First-principles data

HSE06 predicts that the Mg_i defect in GaAl3P4 (space group P-43m) (ordered alloy) has a nearest-neighbour Mg–P distance, charge state +2 of 2.42 Å and a nearest-neighbour Mg–P distance, charge state 0 of 2.41 Å.